- rock-salt TiN, C_N defect, 1 in every 16 substituted: r2SCAN (remark: doubtful) substitutional energy 1.49 eV
- rhombohedral Zn2GaAl3O8 (R-3m, #166), F_O defect (next to 2 Al, 1 Ga and 1 Zn), 1 in every 16 substituted: PBEsol substitutional energy 1.97 eV